Simulation summary

| Crystal | Symmetry | System | Method | Remark | Result |
|---|---|---|---|---|---|
| Zn$_{4}$Se$_{3}$Te | Pmm2, No. 25 | - | BEEF-vdW | doubtful: it relaxed to a cell whose proportions differ from the given one's by over 8% | volume 27.2 Å^3/atom |
| TlHfS$_{2}$Cl | P2$_{1}$/m, No. 11 | uniaxial [010] strain of +1.5% | HISS | - | theoretical min. direct gap 2.606 eV |
| ruthenium diboride (RuB$_{2}$) | Pmmn, No. 59 | +0.75% shear deformation between [001] and [100] | DFT (PBEsol) | - | lowest ω$_{opt}$(Γ) (< 0 if imaginary) 137.3 cm-1 |
| In$_{4}$Al$_{3}$PAs$_{6}$ | R3m, No. 160 | - | DFT (PBEsol) | - | lowest ω$_{opt}$(Γ) (< 0 if imaginary) 28.26 cm-1 |
| PbGaAlTe$_{4}$ | P4/nbm, No. 125 | - | DFT-LDA | - | stiffness matrix element C33 80.51 GPa; stiffness matrix element C44 21.15 GPa; ν$_{VRH}$ 0.279; isotropic aggregate V$_{P}$ 3.035 km s⁻¹; transverse acoustic velocity v$_{T}$ in polycrystalline form 1.680 km s⁻¹; Θ$_{D}$ (elastic) 178.6 K |
| CsSrIrH$_{6}$ | F$\bar{4}$3m, No. 216 | - | rev-vdW-DF2 | - | volume 15.2 Å^3/atom |
| Ga$_{6}$Se$_{5}$S | P3m1, No. 156 | P = 1.5 GPa | MACE-MPA-0+D3(BJ) (machine-learned potential) | - | volume 23.3 Å^3/atom |
| RbN3 | P4/mmm | on the lattice of KN3 | DD-r2SCANH | - | theoretical VBM–CBM gap 7.08 eV |
| TiSi$_{2}$S$_{6}$ | P$\bar{3}$1m, No. 162 | - | DFT-LDA | - | volume 16.5 Å^3/atom |
| NiAs-type AlP | P63/mmc | at 2 GPa | HSE06 hybrid DFT | - | lowest ω$_{opt}$(Γ) (< 0 if imaginary) 193.1 cm-1 |
| SrMgO$_{2}$ | P3$_{1}$21, No. 152 | - | PBEsol+D3 | without LO-TO splitting | highest optical phonon frequency at Γ 660 cm-1 |
| Hf$_{2}$NbBi | P4/mmm, No. 123 | constrained to the Hf$_{2}$NbSb lattice | DFT (PBEsol) | - | lowest ω$_{opt}$(Γ) (< 0 if imaginary) 100.7 cm-1 |
| Zn4S2SeTe | P3m1 | - | DFT-LDA | doubtful: the gap is so narrow that the bands may be crossed or inverted | theoretical VBM–CBM gap 0.13 eV |
| Co$_{4}$Al$_{2}$InGe | Pmmm, No. 47 | - | r2SCAN meta-GGA | - | volume 12.4 Å^3/atom |
| La2PtMgN | P4/mmm | - | optB86b-vdW | - | density of states N(E) averaged over approximately E$_{F}$ ± 0.2 eV 0.519 states/eV per atom |
| Rb$_{2}$PdH$_{6}$ | Fm$\bar{3}$m, No. 225 | uniaxial [110] strain of +1.6% | PET-OMat-S+D3(BJ) (machine-learned potential) | - | volume 16.6 Å^3/atom |
| Co$_{4}$PtAl$_{5}$ | P4/mmm, No. 123 | - | r2SCAN-L | - | volume 12.0 Å^3/atom |
| Mg$_{4}$ZnS$_{4}$Te | I$\bar{4}$, No. 82 | - | rSCAN | doubtful: it includes the strain energy of another functional's geometry | ΔE$_{f}$ -1.37 eV per atom |
| Ca2MgPd2 | Immm | +2.4% biaxial strain in the (001) plane | r2SCAN meta-GGA | - | volume 23.2 Å^3/atom |
| PbHg$_{3}$SeTe$_{3}$ | R3m, No. 160 | - | DFT-LDA | - | theoretical VBM–CBM gap 0.00 eV |
| In$_{3}$GaTe$_{2}$Se$_{2}$ | R3m, No. 160 | - | rVV10 | - | lowest ω$_{opt}$(Γ) (< 0 if imaginary) 18.51 cm-1 |
| B19 MoPt | - | uniaxial strain ∥ [001]: +1%, transverse dimensions constant | DFT (PBEsol) | - | lowest ω$_{opt}$(Γ) (< 0 if imaginary) 94.52 cm-1 |
| Ga$_{2}$AlP$_{2}$As | P3m1, No. 156 | - | PBEsol+D3(BJ) | - | theoretical min. direct gap 1.540 eV |
| SrHg$_{3}$Ga | I4mm, No. 107 | uniaxial [100] strain of +1.5% | SG4 | - | volume 24.8 Å^3/atom |